Computed values

compound; symmetry; functional; calculated energy band gap [eV]
Bi3ScS6; Pnnm; DFT-HSE06; 2.31